Simulation summary

| crystal | space group | theory | electron effective mass [m_e] |
|---|---|---|---|
| InGaS2 | P-3m1 | DFT (LDA) | 0.14 |